First-principles data

- Li2TlGaSe4 (I-42m): EV93 electron effective mass 0.20 m_e